Simulation summary

MoCu3 (Fm-3m); r2SCAN meta-GGA; volume: 12.6 Å³ per atom
Sc$_2$Sr$_3$O$_6$ (I4/mmm, no. 139), under +6.75% shear between [100] and [001]; r2SCAN+rVV10; m$_e$*: 1.31 m0